Computed values

ωB97X-D3(BJ) predicts that the reactant complex of the gas-phase reaction WCl5 + cyclo[NHSiH2NHSiH2] → W(NHSiH2NHSiH2Cl)Cl4 (doublet; second reactant: a molecular model of a silazane ring of two Si; surface modeled: silicon nitride) (remark: a structure keeps a stray imaginary mode) has a ΔS with respect to the free reactants at 298 K and 1 bar of -176.0 J/(mol K).
ωB97X-D3(BJ) predicts that the reactant complex of the gas-phase ligand exchange PtF6 + BH3 → PtHF5 + BH2F (triplet) has a ΔS with respect to the free reactants at 298 K and 1 bar of -107.5 J/(mol K), a sum of Hirshfeld atomic charges Σq over the fragment from reactant 1 of -0.26 e and a spin density summed over the first reactant's atoms of 1.09.
ωB97X-D3(BJ) gives an intermediate of the gas-phase ligand exchange MoCl4 + Al(N(CH3)2)3 → Mo(N(CH3)2)Cl3 + Al(N(CH3)2)2Cl (total spin 1, having the pre-existing bonds as well as the new ones) a ΔS with respect to the free reactants at 298 K and 1 bar of -200.8 J/(mol K), a length of the additional Mo-N bond between the two reactants of 2.29 Å, a Mayer bond order for the additional inter-reactant Mo-N bond of 0.48, a sum of Hirshfeld atomic charges Σq over the fragment from reactant 1 of -0.16 e and a spin density summed over the first reactant's atoms of 1.94.
ωB97X-D3(BJ) gives the prereaction complex for the ligand exchange WO2Cl2(g) + Zn(C2H5)2(g) → WO2(C2H5)Cl(g) + Zn(C2H5)Cl(g) (spin singlet) a ΔS with respect to the free reactants at 298 K and 1 bar of -168.9 J/(mol K) and a sum of Hirshfeld atomic charges Σq over the fragment from reactant 1 of 0.08 e.
ωB97X-D3(BJ) gives the reactant complex of the gas-phase ligand exchange WOCl4 + Al(N(CH3)2)3 → WO(N(CH3)2)Cl3 + Al(N(CH3)2)2Cl (spin singlet) a ΔS with respect to the free reactants at 298 K and 1 bar of -195.9 J/(mol K), a length of the additional O-Al bond between the two reactants of 1.89 Å, a Mayer bond order for the additional inter-reactant O-Al bond of 0.57 and a sum of Hirshfeld atomic charges Σq over the fragment from reactant 1 of -0.01 e.
ωB97X-D3(BJ) predicts that the product complex of the gas-phase ligand exchange GaF3 + AlI3 → GaF2I + AlFI2 (singlet) has a ΔS with respect to the free reactants at 298 K and 1 bar of -153.5 J/(mol K), a length of the additional Ga-I bond between the two reactants of 2.58 Å, a Mayer bond order for the additional inter-reactant Ga-I bond of 0.70, a length of the additional F-Al bond between the two reactants of 1.76 Å, a Mayer bond order for the additional inter-reactant F-Al bond of 0.72 and a sum of Hirshfeld atomic charges Σq over the fragment from reactant 1 of -0.32 e.
ωB97X-D3(BJ) predicts that the reactant complex of the gas-phase oxidative addition CuCl + H2O → CuH(OH)Cl (singlet) has a ΔS with respect to the free reactants at 298 K and 1 bar of -122.7 J/(mol K) and a sum of Hirshfeld atomic charges Σq over the fragment from reactant 1 of -0.20 e.
ωB97X-D3(BJ) predicts that the reactant complex of the gas-phase oxygen transfer RhCp + N2O → RhOCp + N2 (spin multiplicity 3) has a ΔS with respect to the free reactants at 298 K and 1 bar of -123.5 J/(mol K), a length of the additional Rh-N bond between the two reactants of 2.06 Å, a Mayer bond order for the additional inter-reactant Rh-N bond of 0.25, a sum of Hirshfeld atomic charges Σq over the fragment from reactant 1 of -0.03 e and a spin density summed over the first reactant's atoms of 1.89.
ωB97X-D3(BJ) predicts that the product complex of the gas-phase reaction Al(CH3CH(CH3)O)(CH3)2 + HOSiH2OSiH2OH → Al(OSiH2OSiH2OH)(CH3)2 + CH3CH(CH3)OH (singlet; second reactant: a molecular model of a pair of neighbouring silanols; surface modeled: silica) has a ΔS with respect to the free reactants at 298 K and 1 bar of -220.1 J/(mol K) and a sum of Hirshfeld atomic charges Σq over the fragment from reactant 1 of 0.12 e.
ωB97X-D3(BJ) predicts that the encounter complex of RuOF4 and SiH2 preceding the gas-phase insertion that yields RuO(SiH2F)F3 (spin singlet) (remark: spin-contaminated) has a ΔS with respect to the free reactants at 298 K and 1 bar of -113.5 J/(mol K), a sum of Hirshfeld atomic charges Σq over the fragment from reactant 1 of -0.27 e and a magnitude of the net spin population on the first reactant's atoms of 0.92.
ωB97X-D3(BJ) predicts that the product complex of the gas-phase reaction HfCp2Cl2 + SiH(NH2)3 → HfHCpCl2 + Si(NH2)3(cyclo[CHCHCHCHCH]) (singlet; second reactant: a molecular model of a hydride on nitride; surface modeled: silicon nitride) has a ΔS with respect to the free reactants at 298 K and 1 bar of -174.8 J/(mol K), a length of the additional Hf-N bond between the two reactants of 2.36 Å, a Mayer bond order for the additional inter-reactant Hf-N bond of 0.43 and a sum of Hirshfeld atomic charges Σq over the fragment from reactant 1 of -0.10 e.
ωB97X-D3(BJ) predicts that an intermediate in the gas-phase ligand-exchange reaction HfF4 + BH3 → HfHF3 + BH2F (singlet spin state, old bonds retained alongside the new) has a ΔS with respect to the free reactants at 298 K and 1 bar of -132.5 J/(mol K), a length of the additional Hf-B bond between the two reactants of 2.39 Å, a Mayer bond order for the additional inter-reactant Hf-B bond of 0.32, a length of the additional Hf-H bond between the two reactants of 2.22 Å, a Mayer bond order for the additional inter-reactant Hf-H bond of 0.23 and a sum of Hirshfeld atomic charges Σq over the fragment from reactant 1 of 0.06 e.